DFT results

Calculations on a surface Cu atom (bonded to 8 Cu, and to O of the adsorbate; 0.1 Å above the adsorbate-free surface's top heavy atom; one of 3 alike) beside reacted MoO2Cl2 (split into ClMoO2 (on Cu) and Cl (on Cu)) on clean Cu(100) surface (coverage = 0.99/nm2) with PBEsol ΔSCF on r2SCAN+rVV10 geometries (remark: its lab check passed, but had no case like this; other products may be lower) yield a Cu 2p3/2 core-level binding energy (CLBE, Fermi-level reference, aligned to one measured peak) of 932.58 eV and a Cu 2p3/2 CLS relative to the substrate component of -0.24 eV.